First-principles data

According to rev-vdW-DF2, HBr adsorbed on Mo(110), with half a layer of O in threefold hollows (2×1) (coverage 0.89 per nm², reacted: split into Br (on Mo) and H (on Mo), 1 Br-H bond opened) has a shortest Br_ads–Mo_surf bond distance of 2.64 Å.